First-principles data

B2GP-PLYP-D3(BJ)//ωB97X-D3(BJ) predicts that the gas-phase dissociative ionization e⁻ + ZnEt2(NCMe) → ZnEt(NCMe)⁺ + C2H5 + 2 e⁻ (NCMe: acetonitrile) (remark: not checked against measurements) has a 0 K thermochemical threshold energy of 7.54 eV.

ωB97M-V//r²SCAN+rVV10 predicts that adsorbed Si2Cl6 on amorphous SiO2 at an OH coverage of 4.1 groups per nm² (coverage 0.69 per nm², intact) (remark: the same calculation in r2SCAN+rVV10 missed its lab check; one small patch, and a learned potential made the glass; the surface is metastable, as it has a lower form) has an E_ad (negative values indicate attraction to the surface) of -0.84 eV.

transition-state theory on r²SCAN+rVV10 gives the reaction N-H* + MoO2Cl2 → N-MoO2Cl* + HCl at a full inhibitor layer of hexafluoroacetylacetone (enol) (bound by Hhfac + NH2* → C5HO2F6* + NH3; 1.7 per nm²), less one molecule per cell, on amorphous Si3N4 with 4.3 NH2 and 4.3 NH per nm² (1.16 nm² cell, gas at 10 Pa) (remark: not checked against measurements; from a constrained structure, not a true saddle; its edge-sharing tetrahedra may be unusually reactive; one patch of a glass that a learned potential made; the slab has a lower form; with estimated vibrations) a lg(r_net / s⁻¹) per site, competing pathways excluded, T = 250 °C of -0.5, a lg(r_net / s⁻¹) per site, competing pathways excluded, T = 400 °C of -0.5 and a lg(r_net / s⁻¹) per site, competing pathways excluded, T = 550 °C of -0.4.

HSE06 + Boltzmann transport with a constant mean free path gives La3V2N6 [I4/mmm] (r2SCAN structure) (remark: the same calculation in r2SCAN missed its lab check; so anisotropic that a polycrystal's value can lie far from the mean; numerically unsure, as it hardly conducts in one direction) an apparent carrier conc. n_Hall at 295 K (from magnitude of avg. R_H) of 0.820 ×10²² cm⁻³.

HSE06 + transition-state theory with a kT/h prefactor predicts that a C dangling bond (backed by three Si) near the interface of SiO2 on the polar faces of 4H-SiC (0.8 Å into the 4H-SiC from interface 2, the C face, (000-1), of 4H-SiC against SiO2, total charge 0, reaction: C-H + HCl → C-Cl + H2) (remark: one path at one site in one model; not checked against measurements) has a log10 of the zero-point-energy-corrected forward reaction frequency in Hz (s⁻¹) at 125 °C of -67.7, a log10 of the zero-point-energy-corrected forward reaction frequency in Hz (s⁻¹) at 400 °C of -34.5, a common logarithm of the zero-point-corrected back-reaction rate in s⁻¹ at 125 °C of -38.0 and a common logarithm of the zero-point-corrected back-reaction rate in s⁻¹ at 400 °C of -17.0.

rev-vdW-DF2 predicts that adsorbed TaH on ε-TaN(10-11) (N termination) (remark: this method missed its lab check) has a reaction energy for formation from Ta(s) and H2(g) of 0.47 eV.

HSE06 ΔSCF on r²SCAN+rVV10 geometries predicts that a C atom (in C2H5Zn; bonded to 3 H and C) of reacted ZnEt2 (split into C2H5Zn (on Ge) and C2H5 (on Ge)) on pristine p(2×2)-reconstructed Ge(100) with buckled dimers (coverage 0.78 per nm²) (remark: its lab check passed, but had no case like this; other products may be lower) has a C 1s binding energy (referenced to the vacuum level of the adsorbate-free surface, calibrated to one measured line) of 289.07 eV.

HSE06 (partly with r²SCAN force constants) + T-matrix and Boltzmann transport predicts that the point defect Fe(Ga) in GaInO4Zn [R3m] (ordered model, charge +1, 4 unpaired electrons, no free-carrier scattering, 1e20 defects/cm³) (remark: the same calculation in r2SCAN missed its lab check on dopants that give free carriers; the defect's scattering is probably a little low; leaves out scattering by the defect's spin or reorientation; the change in the bonds probably reaches beyond the atoms calculated; the real, disordered material conducts heat much less well) has a mode-averaged phonon-defect scattering rate at 0.5 THz with only the interatomic force constants (IFCs) perturbed of 0.0037 ns⁻¹, a mode-averaged phonon-defect scattering rate at 1 THz with only the interatomic force constants (IFCs) perturbed of 0.047 ns⁻¹, a mode-averaged phonon-defect scattering rate at 1.5 THz with only the interatomic force constants (IFCs) perturbed of 0.20 ns⁻¹, a mode-averaged phonon-defect scattering rate at 2 THz with only the interatomic force constants (IFCs) perturbed of 0.67 ns⁻¹, a mode-averaged phonon-defect scattering rate at 3 THz with only the interatomic force constants (IFCs) perturbed of 23 ns⁻¹ and a mode-averaged phonon-defect scattering rate at 4 THz with only the interatomic force constants (IFCs) perturbed of 19 ns⁻¹.

r²SCAN-D4//ωB97X-D3(BJ) gives the gas-phase dissociation norbornadiene → C7H7 (SMILES C1=CC2C=C[C]1C2) + H (parent molecule: bicyclo[2.2.1]hepta-2,5-diene) (remark: not checked against measurements) a bond dissociation energy at 0 K of 4.41 eV.

rev-vdW-DF2 gives surface-bound AlH2(acac) on Rh(111) (acac: acetylacetonate) (remark: this method missed its lab check on binding energies; some starts fell apart, so it may be short-lived) a ΔG_ads (harmonic approximation, 200 °C, 10 Pa) of -1.18 eV, a ΔG_ads (harmonic approximation, 300 °C, 10 Pa) of -0.87 eV and a ΔG_ads (harmonic approximation, 400 °C, 10 Pa) of -0.57 eV.

ωB97M-V//ωB97X-D3(BJ) gives the gas-phase dissociative ionization e⁻ + Hf(EtCp)(NMe2) → Hf(NMe2) + EtCp⁺ + 2 e⁻ (remark: not checked against measurements; spin-contaminated; a ground state's spin is unsure) a 0 K thermochemical threshold energy of 12.08 eV.

ωB97X-D3(BJ) gives gaseous W(SiF3)F5 a μ_tot of 1.45 D.